Simulation summary

r²SCAN+rVV10 gives Rb3La2SmTe6 (C2/m) an average electron effective mass of 0.56 m_e. r2SCAN meta-GGA gives monoclinic CsK2LaV2O8 (P21/m) an E_hull of 0.0 meV per atom, a cohesive energy of 5.54 eV per atom and a density of 4.05 g cm⁻³. r²SCAN+rVV10 predicts that monoclinic Ba6IrP2I3 (C2/m) has a Ba 5p orbital occupancy per atom of 6.0, a band center ε_5p − E_VBM of occupied Ba states of -12.64 eV, an Ir 5d orbital occupancy per atom of 9.0, a band center ε_5d − E_VBM of occupied Ir states of -0.59 eV, a P 3p orbital occupancy per atom of 5.0 and a band center ε_3p − E_VBM of occupied P states of -0.29 eV. r2SCAN meta-GGA gives SrWON2 (Pmc21) an average QTAIM atomic volume of Sr of 15.8 Å3, an average QTAIM atomic volume of W of 9.7 Å3, an average QTAIM atomic volume of O of 12.4 Å3 and an average QTAIM atomic volume of N of 13.5 Å3. r2SCAN meta-GGA gives Cu3Zn2Ga (Cmmm) a Cu 3d contribution to N(E_F) in states per eV per Cu atom of 0.057, a Zn 3d contribution to N(E_F) in states per eV per Zn atom of 0.005, a Ga 4s contribution to N(E_F) in states per eV per Ga atom of 0.062 and a Ga 4p contribution to N(E_F) in states per eV per Ga atom of 0.26. r2SCAN meta-GGA gives tetragonal SrPdGe (I41md) a σ_abs/V for a small spherical nanoparticle in water at λ = 400–700 nm of 23 μm²/μm³ and a σ_abs/V for a small spherical nanoparticle in water at λ = 700–1350 nm of 8.1 μm²/μm³. r2SCAN meta-GGA gives orthorhombic ScPd2Au (Pmmn) (remark: metallic, and in good metals electrons carry most of the heat) a B/G of 3.21, a compressional wave velocity of 4.34 km/s, a shear wave velocity of 2.03 km/s, a Debye velocity of 2.29 km/s, a Θ_D of 268 K and a glass limit of κ_lat of 0.72 W/m·K. r2SCAN meta-GGA gives BaAgAu2Sn (I-4m2) a modulus of elasticity in shear of 14.2 GPa, an elastic modulus of 39.7 GPa, a Poisson's ratio of 0.40, a density of 9.96 g cm⁻³, a bulk modulus B of 67.2 GPa and a universal elastic anisotropy index of 0.70.